Relaxed structures from a DFT study of these cases:
- In in place of one Al atom in the top plane of the Al-terminated NiAl(100) surface
- In in place of one Al atom 2.9 Å below the Al-terminated NiAl(100) surface
- In in place of one Al atom 5.7 Å below the Al-terminated NiAl(100) surface

They can include metastable forms, forms that only their symmetry keeps from distorting, and reference structures, such as a clean host or a free molecule. Many lattices were held, and may come from another functional. Learned potentials proposed many of the starting structures, and made any amorphous part.

A slab (39 Al, 1 In and 32 Ni atoms), relaxed in rev-vdW-DF2 with the first 24 atoms held:
72
Lattice="8.1419 0 0 0 8.1419 0 0 0 25" pbc="T T F"
Al 2.035 0 5.5
Al 6.106 0 5.5
Al 0 2.035 5.5
Al 4.071 2.035 5.5
Al 2.035 4.071 5.5
Al 6.106 4.071 5.5
Al 0 6.106 5.5
Al 4.071 6.106 5.5
Ni 0 0 6.939
Ni 4.071 0 6.939
Ni 2.035 2.035 6.939
Ni 6.106 2.035 6.939
Ni 0 4.071 6.939
Ni 4.071 4.071 6.939
Ni 2.035 6.106 6.939
Ni 6.106 6.106 6.939
Al 2.035 0 8.379
Al 6.106 0 8.379
Al 0 2.035 8.379
Al 4.071 2.035 8.379
Al 2.035 4.071 8.379
Al 6.106 4.071 8.379
Al 0 6.106 8.379
Al 4.071 6.106 8.379
Ni 2.031 2.035 9.831
Ni 6.11 2.035 9.831
Ni 0 4.074 9.838
Ni 4.071 4.074 9.831
Ni 2.032 6.106 9.838
Ni 6.109 6.106 9.838
Ni 0 8.139 9.838
Ni 4.071 8.138 9.831
Al 4.071 2.035 11.247
Al 2.035 0 11.254
Al 6.106 0 11.254
Al 8.141 2.035 11.258
Al 2.035 4.07 11.254
Al 6.107 4.07 11.254
Al 0 6.106 11.263
Al 4.07 6.106 11.258
Ni 4.071 0.003 12.669
Ni 2.039 2.035 12.669
Ni 6.102 2.035 12.669
Ni 0 4.071 12.687
Ni 4.071 4.067 12.669
Ni 2.035 6.106 12.686
Ni 6.107 6.106 12.686
Ni 0 8.141 12.686
Al 2.04 0.004 14.122
Al 6.101 0.004 14.123
Al 0 2.034 14.127
Al 4.071 2.035 14.125
Al 2.041 4.065 14.122
Al 6.101 4.065 14.122
Al 4.071 6.106 14.127
Al 0 6.106 14.163
Ni 4.071 0.002 15.622
Ni 2.038 2.034 15.622
Ni 6.103 2.035 15.622
Ni 0 4.08 15.579
Ni 4.071 4.068 15.622
Ni 2.024 6.105 15.58
Ni 6.117 6.105 15.58
Ni 0 8.129 15.581
Al -0.001 2.034 16.949
Al 4.07 6.106 16.949
Al 4.071 2.035 16.981
Al 2.029 4.076 16.965
Al 6.114 4.078 16.965
Al 2.028 8.133 16.965
Al 6.114 8.133 16.965
In 0.002 6.103 17.757

A slab (39 Al, 1 In and 32 Ni atoms), relaxed in rev-vdW-DF2 with the first 24 atoms held:
72
Lattice="8.1419 0 0 0 8.1419 0 0 0 25" pbc="T T F"
Al 2.035 0 5.5
Al 6.106 0 5.5
Al 0 2.035 5.5
Al 4.071 2.035 5.5
Al 2.035 4.071 5.5
Al 6.106 4.071 5.5
Al 0 6.106 5.5
Al 4.071 6.106 5.5
Ni 0 0 6.939
Ni 4.071 0 6.939
Ni 2.035 2.035 6.939
Ni 6.106 2.035 6.939
Ni 0 4.071 6.939
Ni 4.071 4.071 6.939
Ni 2.035 6.106 6.939
Ni 6.106 6.106 6.939
Al 2.035 0 8.379
Al 6.106 0 8.379
Al 0 2.035 8.379
Al 4.071 2.035 8.379
Al 2.035 4.071 8.379
Al 6.106 4.071 8.379
Al 0 6.106 8.379
Al 4.071 6.106 8.379
Ni 0 0 9.833
Ni 2.035 2.035 9.833
Ni 6.107 2.035 9.833
Ni 0 4.071 9.833
Ni 4.071 4.079 9.834
Ni 2.044 6.107 9.834
Ni 6.098 6.107 9.834
Ni 4.071 8.134 9.834
Al 0 2.035 11.247
Al 4.071 2.036 11.239
Al 0 6.106 11.239
Al 2.04 4.076 11.26
Al 6.102 4.076 11.26
Al 4.071 6.107 11.273
Al 2.04 8.137 11.26
Al 6.102 8.137 11.26
Ni 2.104 2.036 12.642
Ni 6.038 2.036 12.643
Ni 0 4.139 12.642
Ni 0 8.073 12.643
Ni 4.071 0.007 12.7
Ni 4.071 4.065 12.7
Ni 2.03 6.107 12.7
Ni 6.112 6.107 12.7
In 0 2.036 14.188
Al 4.071 2.036 14.177
Al 2.045 4.082 14.161
Al 6.096 4.082 14.161
Al 0 6.106 14.176
Al 4.071 6.108 14.151
Al 2.046 8.132 14.161
Al 6.096 8.132 14.161
Ni 4.071 4.08 15.634
Ni 2.043 6.107 15.634
Ni 6.099 6.107 15.634
Ni 4.07 8.136 15.637
Ni 2.103 2.037 15.788
Ni 6.038 2.036 15.787
Ni 0 4.138 15.788
Ni -0.001 8.073 15.782
Al 2.069 4.107 17.044
Al 6.073 4.106 17.044
Al 4.071 6.107 17.039
Al 2.067 8.108 17.044
Al 6.074 8.108 17.043
Al 0 2.035 17.076
Al 4.07 2.038 17.096
Al 0 6.107 17.096

A slab (39 Al, 1 In and 32 Ni atoms), relaxed in rev-vdW-DF2 with the first 24 atoms held:
72
Lattice="8.1419 0 0 0 8.1419 0 0 0 25" pbc="T T F"
Al 2.035 0 5.5
Al 6.106 0 5.5
Al 0 2.035 5.5
Al 4.071 2.035 5.5
Al 2.035 4.071 5.5
Al 6.106 4.071 5.5
Al 0 6.106 5.5
Al 4.071 6.106 5.5
Ni 0 0 6.939
Ni 4.071 0 6.939
Ni 2.035 2.035 6.939
Ni 6.106 2.035 6.939
Ni 0 4.071 6.939
Ni 4.071 4.071 6.939
Ni 2.035 6.106 6.939
Ni 6.106 6.106 6.939
Al 2.035 0 8.379
Al 6.106 0 8.379
Al 0 2.035 8.379
Al 4.071 2.035 8.379
Al 2.035 4.071 8.379
Al 6.106 4.071 8.379
Al 0 6.106 8.379
Al 4.071 6.106 8.379
Ni 0.076 0 9.809
Ni 3.995 0 9.809
Ni 6.106 2.112 9.809
Ni 6.106 6.03 9.809
Ni 2.035 2.042 9.852
Ni 0.007 4.071 9.852
Ni 4.064 4.071 9.852
Ni 2.035 6.099 9.852
Al 2.035 0 11.299
In 6.106 0 11.304
Al 0.018 2.052 11.297
Al 4.053 2.052 11.297
Al 2.035 4.071 11.294
Al 6.106 4.071 11.299
Al 0.017 6.089 11.297
Al 4.053 6.089 11.297
Ni 2.035 2.041 12.739
Ni 0.007 4.07 12.739
Ni 4.064 4.07 12.739
Ni 2.035 6.099 12.739
Ni 0.08 -0.001 12.795
Ni 3.99 -0.001 12.795
Ni 6.107 2.115 12.795
Ni 6.106 6.026 12.795
Al 0.008 2.043 14.205
Al 4.062 2.043 14.205
Al 2.035 4.07 14.202
Al 6.107 4.07 14.227
Al 0.009 6.096 14.205
Al 4.062 6.097 14.205
Al 2.035 8.141 14.227
Al 6.106 8.141 14.219
Ni 4.071 0 15.694
Ni 2.036 2.039 15.719
Ni 6.106 2.034 15.694
Ni 0.006 4.069 15.72
Ni 4.066 4.07 15.719
Ni 2.035 6.099 15.719
Ni 6.106 6.106 15.694
Ni 8.141 8.14 15.694
Al 6.106 -0.001 17.066
Al 4.077 2.029 17.065
Al 8.136 2.027 17.064
Al 2.036 4.069 17.073
Al 6.106 4.07 17.068
Al 4.077 6.112 17.065
Al 8.136 6.111 17.065
Al 2.035 8.14 17.069
